Task: estimate the DFT (PBEsol) result for ScCuCs<sub>2</sub>Cl<sub>6</sub> (P-3m1, no. 164).
Answer: m<sub>e</sub>* 1.51 m₀

Q: What does DFT (PBE) give for Ni<sub>2</sub>Nd<sub>3</sub>Si<sub>3</sub> (Cmcm, no. 63)?
A: The unit-cell parameter a is 4.120 Å, the lattice constant b is 10.98 Å and the unit-cell parameter c is 14.26 Å.

Task: estimate the SevenNet-0+D3(BJ) (machine-learned potential) result for ZnP<sub>2</sub>O<sub>6</sub> (C2/c, no. 15) ([001], [010] shear strain component = +6.75%).
Answer: E<sub>strained</sub> − E<sub>unstrained</sub> 7.693 meV per atom and tangential stress 3.162 GPa

Task: estimate the HSE06 hybrid DFT result for a 2D sheet of SnZnBr<sub>6</sub> (isotropic in-plane strain of +2%).
Answer: valence band maximum below the vacuum level 8.05 eV